DFT results

Compound & Space group & Functional & Average volume per atom [Å3/atom] \\
\hline
Ti8C3ON4 & No. 166 & r²SCAN & 9.8 \\
La12Fe6Zn & No. 71 & r²SCAN & 28.3 \\
PbAm2Si2S8 & No. 9 & r²SCAN & 23.9 \\
Y2Nb4Al3C3 & No. 15 & r²SCAN & 16.2 \\